Computed values

rev-vdW-DF2 gives a SnSSe (Se-Sn-S from the bottom) on ZrS2 bilayer sliding from AbC AcB to AbC BaC stacking (sites lettered from the bottom, anions in capitals, strained to a common lattice) (remark: not checked against measurements) a cell parameter a of 3.706 Å, a change in the vacuum-to-vacuum electric potential difference, top minus bottom of -65.6 mV and a 2D ferroelectric polarization (half the magnitude of the out-of-plane dipole change per area on switching) of 0.290 pC/m. rev-vdW-DF2 gives a 180°-rotated stack of monolayer MgCl2 on monolayer GaS sliding from AbbA BaC registry to AbbA CbA registry (sites lettered from the bottom, anions in capitals, strained to a common lattice) (remark: not checked against measurements) a cell parameter a of 3.611 Å, a change in the vacuum-to-vacuum electric potential difference, top minus bottom of 21.0 mV, a 2D ferroelectric polarization (half the magnitude of the out-of-plane dipole change per area on switching) of 0.093 pC/m and a peak interlayer shear stress (out of AbbA CbA stacking) of 232 MPa. DFT (PBEsol) predicts that monolayer CuInP2Se6 in the CuInP2S6 structure (at -4% biaxial strain, relaxed from a polar start, dipole pointing down) (remark: not checked against measurements; it has no polar well) has a cell parameter a of 6.112 Å, an out-of-plane distance Δz between the two surface atomic planes of 3.48 Å, an out-of-plane electrostatic potential difference Δφ, vacuum above minus below of -0.001 V and a mean in-plane 2D stress (tension > 0) of -3.12 N/m. optB86b-vdW gives WSSe (S-W-Se upward) sliding atop WSSe (Se-W-S upward) from AbA BcB to AbA CaC stacking (under a vertical pressure of 1 GPa, sites lettered from the bottom, anions in capitals) (remark: not checked against measurements) a lattice parameter fixed to that of the isolated monolayer of 3.232 Å, a change in the vacuum-to-vacuum electric potential difference, top minus bottom of 171.3 mV, a 2D ferroelectric polarization (half the magnitude of the out-of-plane dipole change per area on switching) of 0.758 pC/m, a 2D stiffness coefficient C11 of a single layer of 138.3 N/m and a 2D stiffness coefficient C12 of a single layer of 26.7 N/m. DFT-LDA predicts that a bilayer of GaSe-type GaInS2 (S-Ga-In-S from the bottom) on ZrS2 sliding from AbC AbbA to AbC BccB stacking (sites lettered from the bottom, anions in capitals, strained to a common lattice) (remark: not checked against measurements) has a cell parameter a of 3.634 Å, a change in the vacuum-to-vacuum electric potential difference, top minus bottom of 2.6 mV, a 2D ferroelectric polarization (half the magnitude of the out-of-plane dipole change per area on switching) of 0.011 pC/m, a ΔE_s per unit cell, starting from AbC AbbA stacking of 29.50 meV per unit cell, a sliding energy barrier per unit area out of AbC AbbA stacking of 2.580 meV/Å^2 and an interlayer sliding barrier for sliding away from AbC BccB stacking of 5.17 meV per unit cell. r2SCAN meta-GGA gives an α-In2Se3-type monolayer of In2S2Se (S-In-Se-In-S from the bottom) (relaxed from a polar start, fourfold metal below and sixfold above) (remark: not checked against measurements; another form is lower than the polar one) a cell parameter a of 3.932 Å, an out-of-plane distance Δz between the two surface atomic planes of 6.53 Å, a Δz of the middle anion above the metals' average of 0.389 Å, a P_2D (out of plane, positive upward) of -12.92 pC/m and an out-of-plane electrostatic potential difference Δφ, vacuum above minus below of -1.459 V.